First-principles data

α-cristobalite SiO2(101) with a single-silanol density of 4.9 nm⁻², band of the antisymmetric C-H stretch of CH3 bonded to N (the 2nd highest in wavenumber of 3 such; 3 modes per cell) at the reacting site after the step Hf-O-H* + SiH(NMe2)3 → Hf-O-SiH(NMe2)2* + HNMe2 (earlier: HfCl4 binds at O-H and loses Cl as HCl, then H2O replaces the grafted group's Cl with OH, releasing HCl (three times)), simulation cell of 1.6 nm² by r2SCAN+rVV10 (remark: the product may have lower forms) => bond length averaged over the stretching bonds 1.096 angstrom, Cartesian spring constant between the bonded atoms along the internuclear axis 29.1 eV/Å²